We ran r²SCAN+D4 on Cu replacing Cd (Cu_Cd) in CdCs2S2 in Ibam, No. 72 (sublattice concentration 1/6) (remark: doubtful: it includes the strain energy of another functional's geometry) and found that its ΔE_sub is 1.8 eV.
When the WV4(11-20) surface in R-3m, No. 166 (t_film = 8.5 Å) is calculated with LDA (remark: doubtful: it includes the strain energy of another functional's geometry), the surface energy σ is 2.9 J/m2.
When the SnMgBaAs2(100) surface in Cmc21, No. 36 (t_film = 6.8 Å) is calculated with r²SCAN, the vacuum work function is 3.5 eV.
When the Bi2La4AsN2(010) surface in C2/m, No. 12 (t_film = 6.2 Å) is calculated with PET-OMat-S (machine-learned potential), the surface energy σ is 0.6 J/m2.
When Ca substituting for Mg (site 2 of 3) in Mg6LaCu2 in P4/mmm (1 in 24) is calculated with PET-OMat-S (machine-learned potential), the ΔE_sub is 0.2 eV.
When the SnNb4C2S(11-20) surface in P-6m2, No. 187 (t_film = 8.1 Å) is calculated with GGA-PBEsol, the vacuum work function is 4.0 eV.
We ran r²SCAN on Cl replacing O (Cl_O) (3-fold site) in BiNa2SbO4 in C2, No. 5 (sublattice concentration 1/16) (remark: doubtful) and found that its ΔE_sub is 1.8 eV.
We ran r²SCAN+D3(BJ) on Ta2Hf3Se10 in C2/m, No. 12 and found that its mean interlayer d-spacing is 6.223 Å.